DFT results

formula & symmetry & case & functional & remark & result \\
\hline
aqueous [Co(C2H8N2)(OH)(H2O)3]²⁺ & - & octahedral, singlet, ligand bound by 2 amine N; ligand, in any protonation state: ethylenediamine & ωB97M-V/SMD//B3LYP-D4 with no outer waters & - & HOMO energy -10.449 eV; LUMO energy (may be a diffuse state) 0.015 eV; continuum solvation energy -911.9 kJ/mol; dipole moment (about the center of mass) 6.38 D \\
alpha-germanium monotelluride & R3m, no. 160 & oxygen substituting for tellurium & HSE & spin-orbit coupling matters here, and is left out; this method missed its lab check & transition level above valence band (0/-2) 0.33 eV; transition level below conduction band (0/-2) 0.39 eV; transition level above valence band (-2/-3) 0.34 eV; transition level below conduction band (-2/-3) 0.38 eV \\
rock salt GaN with Mg on 4.17% of the cation sites and Ta on 2.08% of the cation sites & - & stress-free, one quasi-random Ga45Mg2TaN48 cell & r²SCAN & the same calculation in r2SCAN+rVV10 missed its lab check & energy relative to the wurtzite phase 846.6 meV per formula unit \\
α-cristobalite SiO2(101) with 4.9 Q³ silanols/nm² & - & O atom (in C2H7O3Si; bonded to O and Si) of the adsorbed product of the step O-SiHMe2* + O3 → O-SiMe2(OOOH)* (earlier: SiH2Me2 binds at O-H and loses H as H2), coverage 0.61 per nm² & r2SCAN ΔSCF on r2SCAN+rVV10 geometries & not checked against measurements; the product may have lower forms & core-level O 1s binding-energy shift (relative to O bonded to O in gaseous O3) -3.30 eV; initial-state part of the O 1s shift (relative to O bonded to O in gaseous O3) -1.75 eV; final-state (screening) part of the O 1s shift (relative to O bonded to O in gaseous O3) -1.55 eV \\
C substituting for O near the a-SiO2/a-InGaZnO4 interface & - & 2.5 Å into the amorphous InGaZnO4 from interface 2 & TASK & one site in one model; the glass itself may hold the carrier; includes a wider rearrangement of the stack; an unsure charge correction; its depth differs with its charge; the same calculation in HSE06 missed its lab check & transition level above valence band of amorphous InGaZnO4 (+4/-2) 1.67 eV \\
N-terminated (10-11) surface of epsilon-phase TaN containing one Zr-on-Ta point defect at a depth of 3.7 Å & - & - & rev-vdW-DF2 & this method missed its lab check on pure metals & substitution energy (Zr taken from solid Zr, Ta returned to solid Ta) -1.09 eV \\
single Sr atom on free-standing graphene with a V4 pore formed by removing a C atom together with its three nearest neighbours, 6 rim atoms each capped by one H & - & where it lands & r2SCAN+rVV10 & - & shortest Sr-H distance 2.48 Å \\
hexagonal 4H-SiC(11-20), initially bare, with O adsorbed at 3.7 per nm² & - & reaction H2O(g) → O(surface) + H2(g), 1.07 nm² cell & rev-vdW-DF2//r2SCAN+rVV10 & r2SCAN+rVV10 missed its lab check on metals; a lower structure may exist; a rebuilt layer, which a real surface needn't reach & mean reaction energy (from zero up to this coverage) -1.61 eV \\
amorphous oxide of In and Zn in the atomic ratio 1:2 & - & 48 Zn atoms, defect-free, quenched sample 3 & LAK on r2SCAN geometries & such values missed their lab check; a learned potential made the glass & mean size of the quadrupole coupling C_Q of ⁶⁷Zn (over all) 20.5 MHz; mean size of the quadrupole coupling C_Q of ⁶⁷Zn (over the 39 bonded to 4 O) 21.0 MHz; mean size of the quadrupole coupling C_Q of ⁶⁷Zn (over the 8 bonded to 5 O) 19.3 MHz \\
hydroxylated α-Al2O3(0001) with a bridging OH density of 15.3 nm⁻² & - & band of the Mo-Cl stretch of Cl bonded to Mo (mixed with the skeletal bend at Mo bonded to three Cl and two O; the higher in wavenumber of 2 such; 2 modes per cell) at the reacting site after the step O-MoCl4* + H2O → O-MoCl3(OH)* + HCl (earlier: MoCl5 binds at O-H and loses Cl as HCl), 1.4 nm² cell & rev-vdW-DF2 & not checked against measurements; the product may have lower forms; less sure, as it couples to atoms that were held & infrared intensity (per cell, field normal to the surface) 4.0 km/mol \\
Cl loss from Si$_2$Cl$_6$* to give SiCl$_2$SiCl$_3$* and Cl* on the Si-terminated (110) facet of Mo$_3$Si already carrying 5.2 I adatoms per nm² & - & surface cell area 1.35 nm² & RPBE//rev-vdW-DF2 & a lower path may have been missed; only an estimate, as no saddle converged & energy of the transition state relative to the gas-phase reactant 2.18 eV \\
aqueous [Cr(NO3)(OH)(H2O)4]⁺ & - & octahedral, quartet, ligand bound by 1 O; ligand, in any protonation state: nitrate & B3LYP-D4/C-PCM with no outer waters & a structure keeps a stray imaginary mode & O-H bond length of the most positive H 0.973 Å; zero-point energy 343.2 kJ/mol; coordination number of Cr 6 \\
H interstitial near the Al2O3–Si(001) interface & - & 3.7 Å into the Si from interface 1, the upper (001) face of Si against Al2O3, bonded to 2 Si at charge +1, bonded to 1 Si at charge -1 & HSE & one site in one model; shallow levels aren't counted; its depth differs with its charge & stable charge with the Fermi level at the VBM of Si 1 e; stable charge with the Fermi level at the CBM of Si -1 e \\
ZrO2:Er (Pca2₁, 6.25% cation-site substitution, 1.56% of O sites vacant for charge balance) & - & clamped to the polar phase's (111) plane at -2% biaxial strain, in its own lowest orientation, one quasi-random Zr30Er2O63 cell & GGA-PBEsol & not checked against measurements; 4f levels left out & calculated band gap (counting any defect levels) 3.29 eV \\
cubic indium sesquioxide & - & carbon–tin defect pair (C_O–Sn_In), charge 0, spin 1/2, on the In site with 6 O at a mean 2.18 Å, about C1 symmetry, nucleus: In with 5 O at 2.12 to 2.29 Å and 1 C at 2.40 Å, 2.4 Å from the atom with the most spin & r2SCAN on HSE06 geometries & - & quadrupole coupling eQVzz/h of ¹¹⁵In 143 MHz; net spin on the atom (in its Voronoi cell) 0.060 electrons \\
normal spinel magnesium aluminum oxide & - & niobium substituting for aluminum & DD-RSH-CAM & - & emission width at 300 K (electron capture at charge +2) 0.85 eV \\
hydrogen outdiffusion at the rhodium (100) surface & - & the most weakly bound atom of an adsorbed layer of 15.5 H atoms/nm² (9 per cell), with the others left on the surface, from its most stable site up to 2.15 Å deep to that on the surface, no tunneling & BEEF-vdW + harmonic transition-state theory on rescaled rev-vdW-DF2 geometries and vibrations & not checked against measurements & log10 of the rate constant in s⁻¹ (200 °C) 9.9; log10 of the rate constant in s⁻¹ (300 °C) 10.4; log10 of the rate constant in s⁻¹ (400 °C) 10.8 \\
Cu(Me-amd) adsorbed on Cu(111) & - & Me-amd: N,N'-dimethylacetamidinate & detailed balance with unit sticking on rev-vdW-DF2 & this method missed its lab check on binding energies & log10 of the desorption rate constant in s⁻¹ (400 °C) -2.5 \\
beryllium and zirconium co-doped zinc blende GaN, 25 at.% Be and 25 at.% Zr on the cation sublattice & - & stress-free, one quasi-random Ga24Be12Zr12N48 cell & r2SCAN+rVV10 & - & effective coordination number of N 3.8; mean bond length of N 1.935 Å \\
acid-mediated (H3O⁺) hydrolytic scission of the Si–O bond in aqueous Si(OH)3-OTi(OH)3 (a molecular model of titanium silicate) & - & 3 further explicit waters, etchant at 1 mol/L, associative path & LC-ωPBE-D3(BJ)/SMD//B3LYP-D4 & this method missed its lab check; the change with temperature is unreliable; the metal has fewer neighbors than in many solids, so may react far more easily than its film; the metal may hold too few waters; forms with a further bridge, which can be much lower, were left out & log10 of the Eyring rate per bond in s⁻¹ (80 °C, 1 mol/L of etchant) 3.8; log10 of the Eyring rate per bond in s⁻¹ (160 °C, 1 mol/L of etchant) 3.2 \\
amorphous oxide of In and Zn in the atomic ratio 2:1 & - & O atom (bonded to 2 In and 2 Zn; 3.96 Å from the defect) at an O vacancy (charge +2; the missing O was bonded to 3 In and 1 Zn; nearest metals In at 2.3 Å, Zn at 2.4 Å, In at 2.7 Å, In at 2.8 Å and In at 3.0 Å) & LAK on r2SCAN geometries & such values missed their lab check; a learned potential made the glass; includes a lasting rearrangement of the glass & quadrupole coupling C_Q of ¹⁷O -3.72 MHz \\
the aqueous equilibrium [Ru(C2H7NO)(H2O)4]²⁺ + H2O ⇌ [Ru(C2H7NO)(OH)(H2O)4]⁺ + H⁺ & - & ligand, in any protonation state: ethanolamine & ωB97M-V/SMD//B3LYP-D4 with 12 explicit outer waters & this method missed its lab check; the method's mean absolute error on like measurements is 1.6 log units & pKa at 25 °C 10.6; standard Gibbs energy of reaction at 25 °C 60.3 kJ/mol \\
zinc(II) oxide & - & lead substituting for zinc, in its lowest form at each charge & HSE & not checked against measurements & change in formation energy at a hydrostatic volume change of -1.5% (charge +1, Fermi level at the valence band top) 191 meV; change in formation energy at a hydrostatic volume change of +1.5% (charge +1, Fermi level at the valence band top) -184 meV; change in formation energy at -2% biaxial strain in the (001) plane (charge +1, Fermi level at the valence band top) 280 meV; change in formation energy at +2% biaxial strain in the (001) plane (charge +1, Fermi level at the valence band top) -308 meV; change in formation energy at -1% strain under uniaxial stress along [100] (charge +1, Fermi level at the valence band top) 57 meV; change in formation energy at +1% strain under uniaxial stress along [100] (charge +1, Fermi level at the valence band top) -27 meV \\
one Nb atom on suspended single-layer 1H-WS2 with a vacancy cluster of one W plus its six nearest-neighbour S atoms & - & where it lands, in a periodic sheet of 74 atoms & r2SCAN+rVV10 & - & highest filled level relative to the vacuum (on the atom's side) -5.72 eV; lowest empty level relative to the vacuum (on the atom's side) -5.24 eV \\
diffusion of the Si self-interstitial along the coincidence interface of C54 TiSi2(001) with N-terminated wurtzite AlN(000-1) & - & matched at 4:9 surface cells, rotated by 0.1°, AlN strained by 2.5% and 1.9%, with a the shortest axis and c the longest & GGA-PBEsol & the same calculation in r2SCAN missed its lab check; an idealized interface & segregation energy from the same defect in bulk TiSi2 (negative if bound) -2.89 eV \\
Ga2O3 with an amorphous structure & - & one Ar atom, at one cell's bottleneck, in a ring of 5 Ga and 5 O atoms, centred 1.67 Å from the nearest atom of the undisturbed glass, closest contact Ar to O 2.36 Å & r2SCAN+rVV10 & not checked against measurements; a learned potential made the glass; bonds of the glass change; a lower path may be missing; the top is approximate, as no saddle converged & barrier to permeation (highest point of the easiest path through the glass, relative to the free gas) 4.70 eV; barrier to diffusion (highest point of the easiest path through the glass, relative to the lowest site) 4.50 eV; zero-point correction to the barrier to permeation 0.04 eV \\
Se-doped cubic BN (F-43m) with 6.25% of the N sites substituted (5.3×10²¹ cm⁻³) & - & periodic array of neutral dopants, at the undoped r2SCAN lattice, no spin-orbit coupling & TASK on r2SCAN geometries & not checked against measurements & Fermi level above the conduction band edge (undoped host with as many electrons in jellium) 1.211 eV \\
SiHI2 on the CH2CHCH2-modified NiSi2(111) slab (silicon termination, initial CH2CHCH2 surface density 5.2 per nm²) & - & 1.15 nm² cell & RPBE//rev-vdW-DF2 & the same calculation in rev-vdW-DF2 missed its lab check on clean surfaces; the layer rearranges into a higher form than its reference, and a lower one may exist; the layer has a lower arrangement that the search missed; the search may have missed a lower arrangement of the layer & formation energy (against HI(g), SiH4(g) and H2(g)) 0.48 eV; change in adsorption energy from the clean surface (positive if weaker) 2.01 eV \\
Sb_6 cluster on Ru(0001) fully covered with H occupying the fcc hollow sites & - & lowest heaped or upright form & r2SCAN+rVV10 & - & shortest Sb-Sb distance within the cluster 2.90 Å; shortest distance to a surface H atom 2.61 Å; net Bader charge on the cluster 1.30 e; net Hirshfeld spin moment on the cluster 0.0 μB; adhesion energy against the free cluster frozen in this shape (positive if bound) 7.69 eV \\
ordered AlSb0.75As0.25 & P-43m, no. 215 & lithium substituting for aluminum, an ordered alloy & r2SCAN+rVV10 with HSE06 band edges & such peaks were too low in GaN & emission peak if radiative (electron capture at charge -1) 0.66 eV \\
the gas-phase ligand exchange TaH3(CH3O)2 + BH3 → TaH4(CH3O) + BH2OCH3 & - & - & collision-limit rate theory on PBE0-D3(BJ)//ωB97X-D3(BJ) & not checked against measurements; no saddle was found, and the real rate may be far lower; the pair may be trapped as a complex & log10 of an upper bound on the rate constant in cm³ molecule⁻¹ s⁻¹ (100 °C, high-pressure limit) -15.5; log10 of an upper bound on the rate constant in cm³ molecule⁻¹ s⁻¹ (200 °C, high-pressure limit) -13.8; log10 of an upper bound on the rate constant in cm³ molecule⁻¹ s⁻¹ (300 °C, high-pressure limit) -12.8; log10 of an upper bound on the rate constant in cm³ molecule⁻¹ s⁻¹ (400 °C, high-pressure limit) -12.0 \\
bare TiN(100) surface & - & N atom (bonded to 2 C and Ta, and to Ti of the surface; one of 3 alike) of intact adsorbed Ta(NMe2)5, coverage 0.86 per nm² & r2SCAN ΔSCF on r2SCAN+rVV10 geometries & not checked against measurements & core-level N 1s binding-energy shift (relative to N bonded to 2 C and Ta in gaseous Ta(NMe2)5, a mean over 5 such atoms, after adding the adsorbate-free surface's work function) -1.24 eV; initial-state part of the N 1s shift (relative to N bonded to 2 C and Ta in gaseous Ta(NMe2)5, a mean over 5 such atoms, after adding the adsorbate-free surface's work function) 0.59 eV; final-state (screening) part of the N 1s shift (relative to N bonded to 2 C and Ta in gaseous Ta(NMe2)5, a mean over 5 such atoms, after adding the adsorbate-free surface's work function) -1.83 eV \\